Computed values

orthorhombic AlGaNbTi (space group Pmmm, No. 47) | DFT (r2SCAN) (remark: metallic, and in good metals electrons carry most of the heat) | Pugh's ratio B/G: 2.11 | longitudinal sound velocity: 6.13 km s⁻¹ | speed of sound (transverse waves): 3.31 km s⁻¹ | Debye velocity: 3.69 km s⁻¹ | θ_D: 436 K | minimum lattice thermal conductivity: 1.1 W/m·K
cubic GaVCo2 (space group Fm-3m, No. 225) | DFT (r2SCAN) (remark: metallic, and in good metals electrons carry most of the heat) | Pugh's ratio B/G: 1.96 | longitudinal sound velocity: 6.48 km s⁻¹ | speed of sound (transverse waves): 3.57 km s⁻¹ | Debye velocity: 3.97 km s⁻¹ | θ_D: 522 K | minimum lattice thermal conductivity: 1.5 W/m·K